Calculated properties

Q: What does r2SCAN+SOC give for a (110)-cut slab of lanthanum selenide (LaSe) (about 8 Å thick, with Y for the outermost La)?
A: The workfunction is 2.87 eV.

Q: What does revTPSS give for a Br dopant on a Te site (3-fold site) in a sheet of bismuth telluride (Bi2Te3) (16.7% Br) (remark: doubtful)?
A: The workfunction is 4.16 eV.

Q: What does GGA-PBE give for the (010) face of WGeSi (Cmmm) (8.1 Å film)?
A: The workfunction is 4.37 eV.

Q: What does r²SCAN give for the (110) face of TiHfCN (P4/mmm) (8.9 Å film)?
A: The workfunction is 3.09 eV.

Task: estimate the r²SCAN result for the (100) face of strontium copper antimonide (SrCu2Sb2) (P4/nmm) (6.9 Å film).
Answer: workfunction 4.20 eV

Q: What does r²SCAN give for a (001) film of Rh2Al9 (about 9 Å thick)?
A: The workfunction is 4.46 eV.

Task: estimate the r²SCAN result for a (100)-cut slab of sodium aluminum silicide (NaAlSi) (about 8 Å thick, with Mg for the outermost Al).
Answer: workfunction 3.78 eV

Task: estimate the GGA-PBE result for the (0001) surface of Mn3Ir (P63/mmc) (8.0 Å film) (remark: doubtful).
Answer: workfunction 4.99 eV